Simulation summary

Formula & System & Functional & Remark & Bond length H-Pd (at the defect, 64-site cell, one k-point) [Å] \\
\hline
Si & H–Pd complex (H_{i}–Pd_{Si}), charge -1, C1 but nearly Cs symmetry & RPBE at r2SCAN's lattice & the structure may be metastable in r2SCAN; the ground state's spin is unsure & 1.632 \\